Computed values

At the HSE06+D3(BJ)//r²SCAN+rVV10 level, a 4-atom Zn cluster on Si(100)-(2×1):H with one H on each dimer atom (no chemical reaction with the support) (remark: the same calculation in r2SCAN+rVV10 missed its lab check) shows a heaped or upright minus flat-lying energy difference of -0.03 eV. According to detailed balance with unit sticking on rev-vdW-DF2, Sc(Me-amd)Cp2 adsorbed on Sc/Si-terminated ScSi(010) (axes c < a < b) (Me-amd: N,N'-dimethylacetamidinate) (remark: this method missed its lab check on binding energies; an adsorbate's ring lies on the surface, and has nearly left its metal; some starts fell apart, so it may be short-lived) has a log10 of the thermal desorption rate constant k_des in s⁻¹ at 200 °C of -5.8, a log10 of the thermal desorption rate constant k_des in s⁻¹ at 300 °C of -0.9 and a log10 of the thermal desorption rate constant k_des in s⁻¹ at 400 °C of 2.4. At the r²SCAN+rVV10//rev-vdW-DF2 level, Hf(N(CH3)2)4 adsorbed on Si-terminated HfSi(210) (axes b < c < a) (remark: the same calculation in rev-vdW-DF2 missed its lab check on binding energies) shows a ΔG_ads (harmonic approximation, 200 °C, 10 Pa) of -1.11 eV, a ΔG_ads (harmonic approximation, 300 °C, 10 Pa) of -0.71 eV and a ΔG_ads (harmonic approximation, 400 °C, 10 Pa) of -0.32 eV. At the r2SCAN meta-GGA level, F-43m SiGe containing 7.3×10²⁰ cm⁻³ of Be_Si defects (3.12% of Si sites) (ordered-alloy model, periodic arrangement of neutral dopant atoms, cell size and shape as in the undoped r2SCAN bulk) (remark: not checked against measurements) shows a ⟨Δa/a⟩ expected on full cell relaxation of -0.187 %, a linear lattice dilation per unit dopant density of -2.55 Å^3 and a calculated ΔEg from dopant-induced strain only of -0.009 eV. At the DFT (PBEsol) level, B segregant at the O-terminated Cu(111)/SiO₂(0001) coincidence interface (SiO₂ as α-quartz) (solute coverage 1 atom per 0.66 nm², 4:1 coincidence cell, 0° rotation, SiO₂ strained 2.8% and 2.8%) (remark: not checked against measurements; an idealized interface, with no sites tried inside the SiO2) shows a min E_seg vs. interstitial solute in bulk Cu (E_seg < 0: segregation favored) of -3.26 eV. At the harmonic transition-state theory on rev-vdW-DF2 level, the reaction Al(dmap)(CH3)* → Al(CH3)* + dmap* on Al/Cu-terminated η2-CuAl(001) (axes b < c < a) (dmap: 1-dimethylamino-2-propoxide) (remark: this method missed its lab check on barriers; DFT didn't follow the whole path) shows a log10 kf(200 °C) in s⁻¹ of 4.0, a log10 kf(300 °C) in s⁻¹ of 5.7, a log10 kf(400 °C) in s⁻¹ of 6.8 and a log10 of the reverse reaction rate per site in s⁻¹ at unit coverages and 300 °C of 7.6. According to HISS, a missing oxygen atom near the interface of o-Hf₀.₅Zr₀.₅O₂(100) on a-Al₂O₃ (0.8 Å into the orthorhombic Hf0.5Zr0.5O2 from interface 1, total charge +1, reaction: H in the O vacancy → the vacancy + H on a nearby anion) (remark: one path at one site in one model; a higher saddle may be missing; not checked against measurements) has an activation barrier in the forward direction of 3.91 eV. At the transition-state theory on r²SCAN+rVV10 level, the reaction OH* + H2S → SH* + H2O (surface group's replacement) on hydroxylated TiO₂ (anatase) (001), 4.7 terminal OH/nm^2 (slab model with a 1.28 nm² lateral cell) (remark: not checked against measurements; the products lie above the transition state) shows a decadic logarithm of the rate per available site in 1/s, from the gas phase over the barrier, at 1 Torr and 100 °C of -1.6, a decadic logarithm of the rate per available site in 1/s, from the gas phase over the barrier, at 1 Torr and 200 °C of -0.8, a decadic logarithm of the rate per available site in 1/s, from the gas phase over the barrier, at 1 Torr and 300 °C of -0.3, a decadic logarithm of the rate per available site in 1/s, from the gas phase over the barrier, at 1 Torr and 400 °C of 0.1, a log10 of the surface reaction rate constant in s⁻¹, starting from the adsorbed state, at 100 °C of 3.2 and a log10 of the surface reaction rate constant in s⁻¹, starting from the adsorbed state, at 200 °C of 5.1. According to DD-PBE0 + transition-state theory with r²SCAN prefactors, amorphous indium gallium zinc oxide (In:Ga:Zn = 1:1:4 in atomic ratio) with interstitial hydrogen (model 6 (156 atoms/cell)) (remark: a learned potential made the glass; the activation energy is too high, to judge by measurements) has a log10 of the diffusion pre-exponential factor D0 in cm²/s, charge state +1, 100 to 400 °C of -0.9. At the HSE06 hybrid DFT level, O-site F adjacent to O-site S in monoclinic HfO₂ (ground-state configuration in each charge state) (remark: not checked against measurements) shows a hydrostatic strain-induced shift in formation energy for charge state q = +1 at ΔV/V = -1.5%, with EF at the valence band maximum of 66 meV, a hydrostatic strain-induced shift in formation energy for charge state q = +1 at ΔV/V = +1.5%, with EF at the valence band maximum of -104 meV, a change in defect formation energy at -2% biaxial strain in the (001) plane for charge state +1, with the Fermi level at the VBM of 524 meV, a change in defect formation energy at +2% biaxial strain in the (001) plane for charge state +1, with the Fermi level at the VBM of -529 meV, a change in defect formation energy at -1% strain under uniaxial stress along [100], charge state +1, Fermi level at the VBM of -11 meV and a change in defect formation energy at +1% strain under uniaxial stress along [100], charge state +1, Fermi level at the VBM of -1 meV. According to r²SCAN-D4/SMD//B3LYP-D4, Si–H bond cleavage by water, assisted by aqueous NH₃, in SiH₂(SiH₃)-H (a cluster model of Si) (plus 3 explicit H2O, etchant conc. 1 M, proceeding associatively) (remark: this method missed its lab check; the change with temperature is unreliable) has a log10(k_Eyring/s⁻¹) per bond at 80 °C with 1 mol/L etchant of 0.6. According to HSE06 ΔSCF on r²SCAN+rVV10 geometries, a surface In atom (bonded to 5 O, and to F of the adsorbate; 0.8 Å below the adsorbate-free surface's top heavy atom; one of 2 alike) beside reacted F2 (split into 2 × F (on In)) on C-type (bixbyite) In₂O₃(111) without adsorbates (coverage 0.56 × 10¹⁴ cm⁻²) (remark: its lab check passed, but had no case like this; other products may be lower) has an In 3d5/2 relative binding energy (substrate line set to zero) of -0.07 eV. At the HSE06 ΔSCF on r²SCAN+rVV10 geometries level, a C atom (in C5H14OSbSiTe; bonded to 2 H, O and C) of the adsorbed product of the step O-Sb(OEt)2* + Te(SiMe3)2 → O-Sb(OEt)(Te(SiMe3))* + SiMe3(OEt) (earlier: Sb(OEt)3 binds at O-H and loses OEt as EtOH) on α-cristobalite SiO₂(101) surface with 4.9 single silanol groups per nm² (coverage 0.61 × 10¹⁴ cm⁻²) (remark: not checked against measurements; the product may have lower forms; less sure, as electrons probably drifted into a level that the hole pulls down) shows a core-level C 1s binding-energy shift (relative to C bonded to 2 H, O and C in gaseous Sb(OEt)3) of 0.13 eV. At the r2SCAN meta-GGA level, substitutional C on an O site with added H near the amorphous Al₂O₃/amorphous InGa₃Zn₂O₈ interface (distance from interface 1 into the amorphous InGa₃Zn₂O₈: 1.0 Å) (remark: one site in one model; not checked against measurements) shows a binding energy Eb referenced to an isolated H atom, positive for a bound state, with the defect charge unchanged at -1 of 4.24 eV. According to PBE0-D3(BJ)/SMD//B3LYP-D4, OH⁻ attack with Si–N bond breaking at the SiF₂-NH site of a SiF₂NH(SiH₂NH) ring cluster representing silicon nitride in aqueous medium (plus 3 explicit H2O, etchant conc. 1 M, proceeding associatively) (remark: this method missed its lab check; ωB97M-V's Si-N barriers are far below those from measured etch rates) has a Δ‡G at 25 °C (greatest increase from the reactants or any preceding local minimum) of 38.7 kJ/mol and a log10(k_Eyring/s⁻¹) per bond at 25 °C with 1 mol/L etchant of 6.0. According to r2SCAN meta-GGA, Co solute atom at an Os lattice site near the I2 SF on (0001) of hexagonal Os (P6₃/mmc, no. 194) has a net atomic charge of Co from Bader analysis, site nearest the fault plane of 0.31 e, a nearest-neighbour distance of Co at the site closest to the fault plane of 2.657 Å, a net atomic charge of Co from Bader analysis, far from the fault of 0.28 e, a shortest bond length of Co in the bulk-like region away from the fault of 2.66 Å and a ΔV_rel at a site remote from the fault plane of -2.7 Å^3.